Computed values

compound & symmetry & system & functional & remark & result & experiment \\
\hline
Sc5Co4Pt & P4/mmm & - & hybrid DFT (HSE06) & - & c13 46.21 GPa; c33 181.0 GPa; c44 68.33 GPa; largest atomic spin magnetic moment 1.526 μ_B; polycrystalline Poisson's ratio ν (Hill average) 0.196; v_L (polycrystal) 5.292 km/s & - \\
LaMnSi & P4/nmm & - & PBEsol+DMFT & - & maximum dynamically screened moment of a d shell in the paramagnetic state 1.909 μ_B; highest instantaneous on-site magnetic moment of the d electrons 2.620 μ_B & - \\
Hf2AlN3 & Immm & same cell size and shape as Hf2ZrN3 & PET-OMat-S (machine-learned potential) & without LO-TO splitting & top zone-centre optical mode 560 cm^-1 & - \\
tetragonal zircon bismuth vanadate & I41/amd & +1.5% uniaxial strain parallel to [001] & PET-OMAD-S (machine-learned potential) & - & E(ε) − E(0) 1.998 meV/atom; axial stress under uniaxial loading (tensile positive) 2.957 GPa & - \\
NbZrTa2Ge2 & I4mm & - & r2SCAN+SOC & - & formation energy per atom -0.6 eV per atom & - \\
Sr2HfPtO6 & C2/m & - & GAM & doubtful & directionally averaged hole effective mass (harmonic mean) 3.705 m0 & - \\
Cu2CdSiSTe2Se & Cm & - & DFT (r2SCAN) & - & maximum phonon frequency at Γ (simulation cell) 434.6 cm^-1; ΔH_mix relative to Cu2CdSiSTe3 (Cm) and Cu2CdSiSSe3 (Cm) 16.98 meV/atom & - \\
In3Ga2As2Bi3 & R3m & - & DFT (PBEsol) & - & lowest Γ-point phonon frequency excluding acoustic modes (imaginary reported as negative) 20.53 cm^-1 & - \\
Ca2AuBi & Fm-3m & - & DFT (LDA) & without LO-TO splitting & top zone-centre optical mode 181 cm^-1 & - \\
L12 TaRh3 & Pm-3m & sheared by +6.75% between the [110] and [001] axes & rSCAN & - & DOS within ~0.2 eV of E_F 0.529 states/eV per atom; average band velocity magnitude at E_F 5.348 10⁵ m/s; E(ε) − E(0) 41.43 meV/atom; shear stress 13.31 GPa & - \\
Rb2MgGeTe4 & I-42m & - & DFT (r2SCAN) & - & atomic volume 36 A^3/atom & - \\
Li2LaBiTe4 & P2/m & - & hybrid DFT (HSE06) & - & atomic volume 30 A^3/atom & - \\
IrSn & Pnma & same cell size and shape as IrGe & PET-OMat-S (machine-learned potential) & - & maximum phonon frequency at Γ (simulation cell) 273.9 cm^-1 & - \\
ZrAs & P63/mmc & started as NiAs type & RPA@r2SCAN & doubtful: it includes the strain energy of another functional's geometry & formation energy per atom -1.2 eV per atom & - \\
Pb3SnSe4 & C2/m & - & BEEF-vdW & - & formation energy per atom -0.6 eV per atom & - \\
Sn7Ge6PbSi2 & Pm & - & DFT (LDA) & - & DOS within ~0.4 eV of E_F 0.079 states/eV per atom; ΔH_mix relative to Sn7Ge6Si3 (Pm) and Sn7Ge6Pb3 (Pm) 14.00 meV/atom & - \\
zinc-blende cadmium selenide & - & -1% isotropic strain within the (110) plane & PBE0 & - & calculated minimum direct band gap 1.874 eV & unstrained CdSe (zincblende, F-43m): band gap = 1.7 eV (300 K) \\
MgYScPt2 & I-4m2 & +0.5% isotropic strain within the (001) plane & TM & - & atomic volume 21 A^3/atom & - \\
PdAuSb2 & P-3m1 & - & SevenNet-l3i5 (machine-learned potential) & - & formation energy per atom -0.3 eV per atom & - \\
SrScZn2Ga2 & P-3m1 & on the lattice of SrYZn2Ga2 & HISS & - & DOS within ~0.2 eV of E_F 0.328 states/eV per atom & - \\
rock-salt TiC & Fm-3m & +2% uniaxial strain along [111] & hybrid DFT (HSE06) & - & calculated energy gap 0.0 eV & - \\
Ba2LuO3F & P4/nmm & - & DFT (PBEsol) & - & atomic volume 18 A^3/atom & - \\
La5YAu4Ag2 & I4mm & - & DFT (PBEsol) & - & formation energy per atom -0.6 eV per atom & - \\
Ir2AgZn4 & Cmmm & - & SevenNet-l3i5 (machine-learned potential) & - & Hill-averaged shear modulus G_H 39.32 GPa; Hill Young's modulus E_H 107.9 GPa; polycrystalline Poisson's ratio ν (Hill average) 0.372; v_L (polycrystal) 4.156 km/s; polycrystalline shear wave velocity 1.873 km/s; θ_D from the mean sound velocity 249.8 K & - \\
Ag2Al3 & I4/mmm & - & PET-MAD-S 1.6 (machine-learned potential) & - & atomic volume 17 A^3/atom & - \\
AcLuO3 & Cm & - & optB88-vdW & doubtful: the cell's symmetry or starting geometry may have kept it from a lower structure & calculated energy gap 4.0 eV & - \\
Zn2F3I & Cm & - & HSE06+D3 & - & calculated minimum direct band gap 4.333 eV & - \\
mercury telluride & P3221 & - & hybrid DFT (HSE06) & - & calculated minimum direct band gap 1.502 eV & HgTe (zincblende, F-43m): band gap = 0.0 eV (298 K, zero-gap, direct) \\
Ti5Mo & P-3m1 & - & DFT (PBEsol) & - & product of resistivity and electron mean free path along the c direction 8.011 10⁻¹⁶ Ω m² & - \\
W2RuNi & P4/mmm & - & DFT (r2SCAN) & - & DOS within ~0.2 eV of E_F 0.521 states/eV per atom; average band velocity magnitude at E_F 5.309 10⁵ m/s & - \\
NbW & Cmmm & under 5 GPa & hybrid DFT (HSE06) & - & calculated energy gap 0.0 eV & - \\
lithium orthoniobate & I4/mmm & -1.5% isotropic strain within the (110) plane & vdW-DF2 & - & E(ε) − E(0) 2.858 meV/atom; ⟨σ_∥⟩ (tension positive) -3.182 GPa & - \\